Computed values

compound  space group  theory  result
Cs$_3$Ag$_2$Cd$_3$F$_{12}$  P1  GGA-PBE  average volume per atom 18.8 Å3/atom
LuAg$_4$  I4/m  GGA-PBE  mass density 10.48 g cm⁻³; energy relative to competing phases -17 meV per atom; cohesive energy (E$_{coh}$) 3.07 eV per atom; DOS at E$_F$ 0.34 per eV per atom